We ran DFT (r2SCAN) on orthorhombic CrCoSi [Pnma] and found that its E_form is -0.4 eV atom⁻¹.